When a reconstructed hydroxylated tetragonal SrTiO<sub>3</sub>(001), SrO-terminated, with OH bridging two Sr and lattice OH, after replacing 6.6 OH per nm² by F (1.21 nm² cell) is calculated with r²SCAN+rVV10, the mean Bader charge before the modification (surface Ti bonded to 1 F of the added atoms) is 2.33 e, the mean Bader charge after the modification (surface Ti bonded to 1 F of the added atoms) is 2.32 e, the mean length of the intact back bonds to O before the modification (surface Ti bonded to 1 F of the added atoms) is 1.930 Å and the mean length of the intact back bonds to O after the modification (surface Ti bonded to 1 F of the added atoms) is 1.928 Å.